DFT (r2SCAN) gives YCuAl (space group P-62m) a hyperbolic bandwidth of 0.00 eV and a mean ε2 over 800–2500 nm (interband only, no Drude term) of 30. DFT (r2SCAN) predicts that BaYSi4 (space group Pbam) has a hyperbolic bandwidth of 0.00 eV and a mean ε2 over 800–2500 nm (interband only, no Drude term) of 45. DFT (r2SCAN) predicts that Cu6AuGe (space group P-6m2) has a hyperbolic bandwidth of 0.00 eV and a mean ε2 over 800–2500 nm (interband only, no Drude term) of 65. DFT (r2SCAN) predicts that YPtAl3 (space group P21/m) has a hyperbolic bandwidth of 0.00 eV and a mean ε2 over 800–2500 nm (interband only, no Drude term) of 30. r²SCAN+rVV10 predicts that Sn4Sb2AsSe (space group Fmm2) has a hyperbolic bandwidth of 0.00 eV and a mean ε2 over 800–2500 nm (interband only, no Drude term) of 45. DFT (r2SCAN) predicts that MgTi4Zn5 (space group P4/mmm) has a hyperbolic bandwidth of 0.00 eV and a mean ε2 over 800–2500 nm (interband only, no Drude term) of 29. DFT (r2SCAN) gives SrPdZn6 (space group P4/mmm) a hyperbolic bandwidth of 0.00 eV and a mean ε2 over 800–2500 nm (interband only, no Drude term) of 41. DFT (r2SCAN) predicts that Mg3Ru2RhSn3 (space group P-62m) has a hyperbolic bandwidth of 0.00 eV and a mean ε2 over 800–2500 nm (interband only, no Drude term) of 37. DFT (r2SCAN) gives CuSb (space group P63/mmc) a hyperbolic bandwidth of 0.00 eV and a mean ε2 over 800–2500 nm (interband only, no Drude term) of 47. DFT (r2SCAN) gives YHfPd4Al2 (space group P-6m2) a hyperbolic bandwidth of 0.00 eV and a mean ε2 over 800–2500 nm (interband only, no Drude term) of 26. DFT (r2SCAN) gives Nb3Ru3Pd2 (space group Pmmm) a hyperbolic bandwidth of 0.00 eV and a mean ε2 over 800–2500 nm (interband only, no Drude term) of 53. DFT (r2SCAN) gives SrNiCu2 (space group R-3m) a hyperbolic bandwidth of 0.00 eV and a mean ε2 over 800–2500 nm (interband only, no Drude term) of 17. DFT (r2SCAN) predicts that Y5Cu2Bi (space group I4/mcm) has a hyperbolic bandwidth of 0.00 eV and a mean ε2 over 800–2500 nm (interband only, no Drude term) of 36. DFT (r2SCAN) predicts that SrAu5Zn2 (space group Immm) has a hyperbolic bandwidth of 0.00 eV and a mean ε2 over 800–2500 nm (interband only, no Drude term) of 45. r²SCAN+U predicts that Ba2NiOsO6 (space group P-3m1) has a hyperbolic bandwidth of 0.04 eV and a mean ε2 over 800–2500 nm (interband only, no Drude term) of 0.67. DFT (r2SCAN) predicts that Y3ZnIn2 (space group P-3m1) has a hyperbolic bandwidth of 0.00 eV and a mean ε2 over 800–2500 nm (interband only, no Drude term) of 23. DFT (r2SCAN) predicts that MoNi2Pd5 (space group Pbam) has a hyperbolic bandwidth of 0.00 eV and a mean ε2 over 800–2500 nm (interband only, no Drude term) of 84. DFT (r2SCAN) predicts that Zr2Rh2Ga (space group Immm) has a hyperbolic bandwidth of 0.00 eV and a mean ε2 over 800–2500 nm (interband only, no Drude term) of 36. DFT (r2SCAN) predicts that GaSn2 (space group C2/m) has a hyperbolic bandwidth of 0.00 eV and a mean ε2 over 800–2500 nm (interband only, no Drude term) of 57. DFT (r2SCAN) gives NbZnAl2 (space group P4/mmm) a hyperbolic bandwidth of 0.00 eV and a mean ε2 over 800–2500 nm (interband only, no Drude term) of 20. DFT (r2SCAN) gives La2RhAu3Ga4 (space group P-4m2) a hyperbolic bandwidth of 0.00 eV and a mean ε2 over 800–2500 nm (interband only, no Drude term) of 42. DFT (r2SCAN) predicts that TiAu4In (space group Pmmm) has a hyperbolic bandwidth of 0.00 eV and a mean ε2 over 800–2500 nm (interband only, no Drude term) of 45. DFT (r2SCAN) gives Sc2GeN (space group R-3m) a hyperbolic bandwidth of 0.00 eV and a mean ε2 over 800–2500 nm (interband only, no Drude term) of 26. DFT (r2SCAN) predicts that Ti2NbSnN (space group Cmcm) has a hyperbolic bandwidth of 0.00 eV and a mean ε2 over 800–2500 nm (interband only, no Drude term) of 38. DFT (r2SCAN) predicts that Y2Al3Si (space group Pmm2) has a hyperbolic bandwidth of 0.00 eV and a mean ε2 over 800–2500 nm (interband only, no Drude term) of 21. DFT (r2SCAN) predicts that Zr6AlSn (space group P4/mmm) has a hyperbolic bandwidth of 0.00 eV and a mean ε2 over 800–2500 nm (interband only, no Drude term) of 50. DFT (r2SCAN) gives Sc2MgPt (space group P4/mmm) a hyperbolic bandwidth of 0.00 eV and a mean ε2 over 800–2500 nm (interband only, no Drude term) of 32. r²SCAN+rVV10 gives Ba2PtBi5 (space group I4mm) a hyperbolic bandwidth of 0.00 eV and a mean ε2 over 800–2500 nm (interband only, no Drude term) of 40. DFT (r2SCAN) gives Pd15Sn4Te (space group P4/mmm) a hyperbolic bandwidth of 0.00 eV and a mean ε2 over 800–2500 nm (interband only, no Drude term) of 46. DFT (r2SCAN) gives ThPt2 (space group I4/mmm) a hyperbolic bandwidth of 0.00 eV and a mean ε2 over 800–2500 nm (interband only, no Drude term) of 5.9. DFT (r2SCAN) gives LaMg3In2 (space group Immm) a hyperbolic bandwidth of 0.00 eV and a mean ε2 over 800–2500 nm (interband only, no Drude term) of 37. DFT (r2SCAN) gives Y2Rh5B4 (space group Fmmm) a hyperbolic bandwidth of 0.00 eV and a mean ε2 over 800–2500 nm (interband only, no Drude term) of 31.